Simulation summary

LDA run on C12H16Cl4N2O6Pt (space group P-1) (remark: doubtful) finished: orientationally averaged effective hole mass (harmonic average) = 8.751 m_e
vdW-DF2 run on La3CuO6 (space group P2/m, No. 10) finished: orientationally averaged effective hole mass (harmonic average) = 2.979 m_e
r²SCAN run on Mg3Cd3Se5Te (space group P3m1, No. 156) finished: orientationally averaged effective hole mass (harmonic average) = 0.371 m_e
PBEsol+U run on double perovskite Ba2UZnO6 (remark: doubtful) finished: orientationally averaged effective hole mass (harmonic average) = 1.296 m_e